First-principles data

According to PBEsol, tetragonal TaRuAl (I4mm) has an elastic constant C13 of 163.9 GPa, an elastic constant C33 of 247.8 GPa, an elastic constant C44 of 107.2 GPa, a Drude plasma energy (mean over directions) of 2.827 eV, a Drude plasma energy (in the basal plane) of 2.573 eV and a Drude plasma energy (along c) of 3.276 eV.
At the PBEsol level, tetragonal Cu$_{2}$HgSiS$_{4}$ (I$\bar{4}$2m) shows an elastic constant C13 of 71.02 GPa, an elastic constant C33 of 104.9 GPa, an elastic constant C44 of 39.40 GPa, a Poisson's ratio (Hill average) of 0.340, a longitudinal speed of sound in a polycrystal of 4.837 km/s and a transverse speed of sound in a polycrystal of 2.379 km/s.
According to PBEsol, tetragonal Li$_{2}$Be$_{2}$PAs (P4mm) has an elastic constant C13 of 22.90 GPa, an elastic constant C33 of 107.9 GPa, an elastic constant C44 of 39.11 GPa, a Poisson's ratio (Hill average) of 0.224, a longitudinal speed of sound in a polycrystal of 6.366 km/s and a transverse speed of sound in a polycrystal of 3.797 km/s.
At the HISS+SOC level, Na2LiAlI4 (I4/mmm) shows an elastic constant C13 of 8.78 GPa, an elastic constant C33 of 38.28 GPa, an elastic constant C44 of 7.08 GPa, a Poisson's ratio (Hill average) of 0.276, a longitudinal speed of sound in a polycrystal of 2.836 km/s and a transverse speed of sound in a polycrystal of 1.578 km/s.
At the PBEsol level, tetragonal Ca$_{4}$AsSbO (I4mm) shows an elastic constant C13 of 27.97 GPa, an elastic constant C33 of 85.88 GPa, an elastic constant C44 of 33.04 GPa, a Poisson's ratio (Hill average) of 0.220, a longitudinal speed of sound in a polycrystal of 5.258 km/s and a transverse speed of sound in a polycrystal of 3.152 km/s.
At the HSE06 level, MgSc2C (R-3m) shows an elastic constant C13 of 13.42 GPa, an elastic constant C33 of 138.3 GPa, an elastic constant C44 of 25.45 GPa, a Poisson's ratio (Hill average) of 0.237, a longitudinal speed of sound in a polycrystal of 6.838 km/s and a transverse speed of sound in a polycrystal of 4.017 km/s.
At the PBEsol level, tetragonal Zn$_{2}$SiO$_{4}$ (I$\bar{4}$2m) shows an elastic constant C13 of 97.45 GPa, an elastic constant C33 of 129.2 GPa, an elastic constant C44 of 53.83 GPa, a Poisson's ratio (Hill average) of 0.354, a longitudinal speed of sound in a polycrystal of 5.993 km/s and a transverse speed of sound in a polycrystal of 2.849 km/s.
At the LDA level, rhombohedral ScHBrI (R3m) shows an elastic constant C13 of 9.20 GPa, an elastic constant C33 of 41.69 GPa, an elastic constant C44 of 9.25 GPa and a Poisson's ratio (Hill average) of 0.244.